Simulation summary

| Crystal | Functional | Remark | Segregation energy from its most stable site in bulk W (negative if bound) [eV] |
|---|---|---|---|
| Ni diffusion along the Σ3 (111)[1-10] symmetric tilt grain boundary in bcc W | RPBE | the same calculation in r2SCAN missed its lab check | -1.69 |